DFT results

* YPtGe (P63mc): LDA electronic density of states near the Fermi level (within about 0.2 eV) 0.567 states/eV per atom
* BeS$_2$Zn (Pmc2$_1$): PET-MAD-S 1.6 (machine-learned potential) Hill-averaged shear modulus G$_H$ 46.82 GPa, VRH-averaged elastic modulus E 118.5 GPa, ν (Hill average) 0.265, polycrystalline longitudinal sound velocity 6.565 km s⁻¹, transverse wave speed c$_T$ in a polycrystalline solid 3.712 km s⁻¹, θ$_D$ from the mean sound velocity 478.8 K
* CdMgO$_2$ (I-42d): LDA (remark: doubtful: it includes the strain energy of another functional's geometry) energy per atom referenced to the R-3m structure 63.17 meV per atom
* potassium fluoroselenite (P2$_1$/m): r2SCAN calculated E$_{gap}$ 3.85 eV
* CdTe$_4$Zn$_3$ (Amm2): HISS+SOC (remark: without LO-TO splitting) highest Γ-point phonon frequency 188 1/cm
* TiRuPtAl (F-43m): LDA (remark: doubtful: the cell is unstable against strain in DFT) elastic stiffness c11 148.4 GPa, elastic stiffness c12 275.4 GPa, elastic stiffness c44 101.4 GPa
* Mg2Cd3S5 (R3m), at 1 GPa: PBEsol calculated minimum vertical band gap 1.622 eV
* AsB$_4$PSb$_2$ (R3m), +1% uniaxial strain along [11-20], other dimensions held: mBJ calculated E$_{gap}$ 0.94 eV
* PbTa$_2$ (I4/mmm): PBEsol E$_f$ 0.30 eV per atom
* AlGaNP (P3m1), -2.25% uniaxial strain along [11-20]: SevenNet-l3i5 (machine-learned potential) lowest optical-branch frequency at the BZ center (negative for an imaginary mode) 60.67 1/cm
* NiAs-type ScTe (P63/mmc), +1% biaxial strain in the (11-20) plane: HISS calculated E$_{gap}$ 0.00 eV
* CsRb2Na3P2 (R-3m): PBEsol+D3(BJ) electron band mass 0.12 m0